low-density amorphous InGaZnO<sub>4</sub> (5.24 g/cm³), O atom (bonded to 1 In and 2 Zn; to 2 In and 2 Zn without the defect; 1.67 Å from the defect) at interstitial H (charge -1; as a hydroxyl; nearest metals Ga at 2.5 Å, Zn at 2.5 Å, In at 2.7 Å, Zn at 3.0 Å and In at 3.1 Å) / r2SCAN meta-GGA (remark: not checked against measurements; a learned potential made the glass; it may ionize in a larger cell; metals trap two of the electrons, and in HSE06 such forms are almost never as stable as charge +1; includes a lasting rearrangement of the glass; without the cell's charged background, about 0.2 eV higher per unit of positive charge; with the core hole its sign may differ) / initial-state O 1s binding-energy shift (relative to its element's mean in the defect-free film): -0.40 eV / initial-state O 1s binding-energy shift (relative to the same atom without the defect): -0.94 eV